Simulation summary

LAK on r2SCAN geometries gives InGaZnO₄:Ta (R3m) at a doping concentration of 4.9×10²⁰ cm⁻³ (4% of Ga replaced) (crystal with separate Ga and Zn layers, neutral dopants in a periodic supercell, undoped r2SCAN lattice parameters, without SOC) (remark: not checked against measurements) a Fermi level above the conduction band edge (undoped host with as many electrons in jellium) of 1.109 eV.